- bare Ru(0001), surface Ru atom (bonded to 9 Ru, and to Mo of the adsorbate; 0.1 Å below the adsorbate-free surface's top heavy atom) beside intact adsorbed MoCl5, coverage 0.99 per nm²: r2SCAN ΔSCF on r2SCAN+rVV10 geometries (remark: its lab check passed, but had no case like this) binding energy E_b of the ruthenium 3d5/2 level with respect to the Fermi energy after calibration to one experimental line 279.72 eV, Ru 3d5/2 BE shift from the substrate signal -0.27 eV, initial-state contribution to the substrate-referenced ruthenium 3d5/2 binding-energy shift -0.26 eV, core-hole screening contribution to the Ru 3d5/2 BE shift relative to the substrate signal -0.01 eV